Na2LiTl2Br5 (C2/m)
functional: r2SCAN
energy of formation: -1.5 eV/atom

In2Te3 (#109)
functional: HSE06
remark: doubtful: it includes the strain energy of another functional's geometry
energy of formation: -0.4 eV/atom
observed: In2Te3 (ZnS type, F-43m): formation enthalpy -199 kJ/mol (298 K)

Li8PoTe3 (Pm-3m)
functional: PET-MAD-S 1.6 (machine-learned potential)
energy of formation: -1.2 eV/atom

InAl3P3Bi (#156)
functional: LDA
energy of formation: -0.3 eV/atom